According to r²SCAN, Al10MgO16 (P2/m) has a volume of 9.2 Å³/atom.
According to r²SCAN, chalcopyrite AlAgTe2 has a bulk modulus of 47 GPa.
According to r²SCAN, V3Ti (P4/nmm) has a largest atomic moment of 1.72 μB, a magnetisation of 0.00 T, a size of the spin polarisation at Fermi level of 0.00 % and a lead of parallel spins over the best other order of -62 meV per magnetic atom.
At the r²SCAN level, GaAuO2 (P63/mmc) shows a bulk modulus of 179 GPa.
According to DD-r2SCANH with spin-orbit coupling, AgMg2AlSe4 (I-42m) has a calculated band gap of 3.55 eV.
At the r²SCAN level, Cr2ZnSe4 (Fd-3m) shows a shear modulus of 38 GPa and a Young's modulus of 97 GPa.
According to r²SCAN, ilmenite-type SnCaO3 has a mass that the first step gives off as O2 of 7.7 %.
According to HSE, Bi2SeS2 (Pnma) has a calculated least direct gap of 1.83 eV and a calculated band gap with spin-orbit coupling of 1.14 eV.
At the r²SCAN level, paraelectric Al2BaO4 shows an energy of formation of -3.32 eV/atom. In experiments on Al2BaO4 (P63), the formation enthalpy is -3.444 eV/atom.
At the PET-OMat corrected by r2SCAN+U, by classical dynamics at 300 K level, Ni2CoP2O8 (P21) shows a linear thermal expansion at 300 K in dynamics under a potential corrected by DFT of 10.9 10⁻⁶/K.
At the r2SCAN+rVV10 level, La4CS3 (P2/c) shows a calculated band gap of 0.00 eV.
According to the RPA on the bulk modulus (on r2SCAN's orbitals), Mo3Y2Si4 (P21/c) has a bulk modulus by the RPA of 155 GPa.